Calculated properties

Within r2SCAN meta-GGA, Cu₁₂SnZn₃ (P4/mmm, no. 123) (external pressure of 16 GPa) is found to have a volumetric change of -8.641 %.
Al₅AsGaP₅ (P3m1, no. 156) (biaxially strained by -1.2% in the (0001) plane) was studied in GFN1-xTB (tight binding), where its volume equals 21 Å³ per atom.
Within HSE06 hybrid DFT, Fe6PtPd (Cm) (remark: doubtful: it includes the strain energy of another functional's geometry) is found to have an E_f of -0.2 eV atom⁻¹.
Within HSE06+D3(BJ), HfSe₆TaZr (R3, no. 146) (remark: doubtful: it includes the strain energy of another functional's geometry) is found to have an E_f of -1.3 eV atom⁻¹.
Ba3LaAu4 (P4/mmm) was studied in PET-OMat-S (machine-learned potential), where its c44 equals 10.09 GPa, its Poisson's ratio (Voigt–Reuss–Hill average) equals 0.331, its aggregate compressional wave velocity VP equals 2.512 km s⁻¹, its transverse sound velocity vt of the polycrystalline aggregate equals 1.264 km s⁻¹ and its θD from the mean sound velocity equals 133.7 K.
CrSi (Pm3̄m, no. 221) was studied in PET-OMat-S (machine-learned potential), where its E_f equals -0.1 eV atom⁻¹. Measurements on CrSi (P213) find a formation enthalpy of -15 kcal/mol (298 K).
Within HSE06 hybrid DFT, Cd₂La₃Sn₄ (C2/m, no. 12) is found to have a calculated band gap Eg of 0.0 eV.
Within GW (G0W0@PBEsol), CsCl-type CoSi (Pm3̄m, no. 221) (-0.8% uniaxial strain parallel to [001]) is found to have a calculated band gap Eg of 0.0 eV.
Within WC, ZnCdGe2P3As (P1) is found to have a calculated band gap Eg of 0.6 eV.
Within optPBE-vdW, CrMnSe4 (C2/m) is found to have an E_f of -0.5 eV atom⁻¹.
Within HSE06 hybrid DFT, Mn₂S₃ (R3̄c, no. 167) (biaxially strained by -1% in the (0001) plane) is found to have a total magnetic moment per atom of 0.0 μB/atom.
AlB₄Mn₂W (Pmmm, no. 47) (lattice fixed to that of CrMn₂AlB₄) was studied in DFT (PBEsol), where its total magnetic moment per atom equals 0.2 μB/atom.
Within HSE06 hybrid DFT, La2RhCuB2N2 (P-4m2) is found to have an E_f of -1.0 eV atom⁻¹.
FeIr₂Zn (R3̄m, no. 166) (all spins aligned parallel) was studied in AM05, where its total magnetic moment per atom equals 0.7 μB/atom.
Within r2SCAN+SOC, ZnSnSb2 (I-42d) (+3% uniaxial strain along [100]) is found to have a volume of 32 Å³ per atom.
ordered CuTlSi₀.₅Ge₀.₅Se₄ (C2, no. 5) was studied in r2SCAN meta-GGA, where its D_calc equals 5.742 g/cm3, its mean nearest-neighbor separation equals 2.396 Å, its a equals 8.353 Å, its unit-cell parameter b equals 10.52 Å, its cell parameter along the c axis equals 8.353 Å and its lattice parameter β (conventional cell) equals 90.00 °.
Within DFT-LDA, As₂Cd (I4₁22, no. 98) (biaxially strained by +2% in the (110) plane) is found to have an elastic strain energy of 6.447 meV/atom and a half-trace of the in-plane stress tensor (compression negative) of 2.122 GPa.
Within TPSSh, TeZn (P6₄22, no. 181) (external pressure of 4 GPa) is found to have a calculated band gap Eg of 1.4 eV. In experiments on TeZn (F-43m) at ambient pressure, the band gap is 2.26 eV (bulk).
Co₄NbTi₅ (P4/mmm, no. 123) (external pressure of 6 GPa) was studied in PBEsol+DMFT, where its calculated band gap Eg equals 0.0 eV.
AgAuSSe₂Si (P2₁, no. 4) was studied in DFT (PBEsol) (remark: doubtful: it relaxed to a cell whose proportions differ from the given one's by over 8%), where its direction-averaged hole mass mh (harmonic mean) equals 2.440 m₀ and its median photon energy hν for optical transitions equals 4.310 eV.
Fe₅In (Cmmm, no. 65) was studied in BEEF-vdW, where its total magnetic moment per atom equals 2.0 μB/atom.
Hg₃S₂Se (R3m, no. 160) was studied in MACE-MPA-0 (machine-learned potential), where its isotropic shear modulus μ (Hill approximation) equals 13.52 GPa, its Young's modulus (Voigt–Reuss–Hill average) equals 36.82 GPa, its c11 equals 62.89 GPa, its c12 equals 37.44 GPa, its c13 equals 30.78 GPa and its c33 equals 77.41 GPa.
MoRu₅ (Cmmm, no. 65) (external pressure of 6 GPa) was studied in r2SCAN meta-GGA (remark: doubtful: two programs disagree under PBEsol), where its imaginary refractive index (589 nm) equals 5.354 and its imaginary refractive index (193 nm) equals 2.665.
Within DFT-LDA, ordered PbGe₀.₈Sn₀.₂ (Imm2, no. 44) is found to have a density of states within about 0.2 eV of the Fermi energy of 0.198 states/eV per atom.